First-principles data

r2SCAN+rVV10 run on ordered Cs0.5Rb0.5EuSb (P4mm) finished: CBM effective mass = 0.82 m₀
r2SCAN+U run on K2CoO2 (P2_1/c) finished: average Bader volume per K atom = 20.6 Å3, average Bader volume per Co atom = 17.8 Å3, average Bader volume per O atom = 18.2 Å3
r2SCAN+rVV10 run on Ge3F8 (P2_1/c) finished: stiffness matrix element C44 = 24.7 GPa, stiffness matrix element C55 = 19.5 GPa, stiffness matrix element C66 = 14.5 GPa, stiffness matrix element C15 = 0.6 GPa, stiffness matrix element C25 = 0.5 GPa, stiffness matrix element C35 = 8.6 GPa
r2SCAN+rVV10 run on C12H21ClN2O (P-1) finished: average net Bader charge per C atom = 0.11 e, average net Bader charge per H atom = 0.14 e, average net Bader charge per O atom = -1.23 e, average net Bader charge per N atom = -1.14 e, average net Bader charge per Cl atom = -0.76 e
hybrid DFT (HSE06) run on CaIrBO5 (P-1) finished: largest absolute integrated magnetization in any Ir atomic sphere = 0.75 μ_B, largest absolute integrated magnetization in any O atomic sphere = 0.13 μ_B
DFT (r2SCAN) run on Ni5In3Ge2 (Cmcm) finished: average net Bader charge per Ni atom = -0.23 e, average net Bader charge per In atom = 0.36 e, average net Bader charge per Ge atom = 0.04 e
r2SCAN+rVV10 run on PtI4 (Pbca) finished: first-neighbor distance r(Pt–I) = 2.66 Å
DFT (r2SCAN) run on L21 PrAg2In finished: bulk elastic modulus = 77 GPa